Task: estimate the HSE06 on r2SCAN+rVV10 geometries result for AlN in the NaCl (B1) structure containing 12.5% magnesium and 12.5% zirconium on the metal sites (σ = 0, single SQS configuration, Al₃₆Mg₆Zr₆N₄₈) (remark: the same calculation in r2SCAN+rVV10 missed its lab check).
Answer: energy relative to the wurtzite phase 149.4 meV per formula unit

Q: What does DFT-PBEsol give for the band of the C-H stretch of CH bonded to two O (one mode per cell) at the reacting site after the step O-Ru(C5H5)* + HCOOH → O-Ru(O2CH)* + CpH (earlier: RuCp2 binds at O-H and loses Cp as CpH) on hydroxylated α-cristobalite SiO₂(101) (single silanols, 4.9 OH/nm²) (computational cell 1.6 nm² in area) (remark: the product may have lower forms)?
A: The mean length of the stretching bonds is 1.104 Å.